First-principles data

formula & space group & case & theory & result \\
\hline
AgHF2 & P4/mbm & (101) surface & DFT-r2SCAN & surface energy σ 0.3 J/m² \\
K$_{2}$LiGdH$_{6}$ & Fm-3m & - & DFT-r2SCAN & average volume per atom 16 Å³/atom \\
K$_{2}$Pb$_{2}$Si$_{2}$O$_{7}$ & P-3m1 & - & DFT-HSE06 & calculated E$_{g}$ 4.3 eV \\
Fe$_{5}$Ga$_{2}$Al(100) slab & I4/mmm & - & BEEF-vdW, on RPBE's structures & COOH adsorption energy (BEEF-vdW) -0.93 eV; BEEF-vdW adsorption energy difference (COOH minus HCOO) 0.47 eV; HCOO adsorption energy (BEEF-vdW) -1.39 eV \\
Ti$_{7}$C$_{4}$Bi$_{3}$ & Immm & - & DFT-PBEsol & formation energy -0.7 eV atom⁻¹ \\
Ga$_{2}$BiSb & I-42d & - & r2SCAN+rVV10 & modulus of rigidity 30 GPa; modulus of elasticity 75 GPa \\
K$_{2}$Li$_{4}$Au$_{3}$ & I4/mmm & - & DFT-r2SCAN & modulus of rigidity 7 GPa; modulus of elasticity 19 GPa \\
BaSrH$_{4}$(101) slab & P4/mmm & - & DFT-r2SCAN & surface energy σ 0.3 J/m² \\